Compound; Symmetry; Case; Functional; Remark; Result
diamond cubic Si; Fd-3m; In on Si's site next to N on Si's site, in its lowest form at each charge; hybrid DFT (HSE06); -; "change in formation energy at a hydrostatic volume change of -1.5% (charge 0) -133 meV; change in formation energy at a hydrostatic volume change of +1.5% (charge 0) 124 meV; change in formation energy at -2% biaxial strain in the (001) plane in the most favourable orientation (charge 0) -243 meV; change in formation energy at +2% biaxial strain in the (001) plane in the most favourable orientation (charge 0) 189 meV; change in formation energy at -1% strain under uniaxial stress along [110] in the most favourable orientation (charge 0) -64 meV; change in formation energy at +1% strain under uniaxial stress along [110] in the most favourable orientation (charge 0) 36 meV"
hydroxylated (-111) surface of monoclinic ZrO2 with 4.5 bridging OH groups per nm²; -; Xe atom (no bond to the surface) of reacted XeF2 (split into Xe (with no bond to the surface) and 2 × F (on Zr)), coverage 0.75 per nm²; HSE06 ΔSCF on r2SCAN+rVV10 geometries; "not checked against measurements; other products may be lower"; core-level Xe 3d5/2 binding-energy shift (relative to Xe bonded to 2 F in gaseous XeF2) -4.76 eV
isolated Mn atom on a suspended pristine 1T-PtSe2 monolayer; -; -; RPBE on r2SCAN+rVV10 geometries; "not checked against measurements; may not be converged; a trap on the path costs more to leave; assumes that the spin changes freely"; barrier to pass through the sheet from where it lands 0.76 eV
a-In–Ga–Zn–O with cation ratio In:Ga:Zn = 4:1:1; -; "O atom (bonded to 4 In; to 3 In without the defect; 2.35 Å from the defect) at interstitial H (charge -1; as a hydroxyl; nearest metals In at 2.4 Å, In at 2.5 Å, In at 2.8 Å, In at 2.9 Å and In at 2.9 Å)"; DFT (r2SCAN); "not checked against measurements; a learned potential made the glass; it may ionize in a larger cell; metals trap two of the electrons, and in HSE06 such forms are almost never as stable as charge +1; includes a lasting rearrangement of the glass; without the cell's charged background, about 0.2 eV higher per unit of positive charge; with the core hole its sign may differ"; "initial-state O 1s binding-energy shift (relative to its element's mean in the defect-free film) -0.40 eV; initial-state O 1s binding-energy shift (relative to the same atom without the defect) 0.06 eV"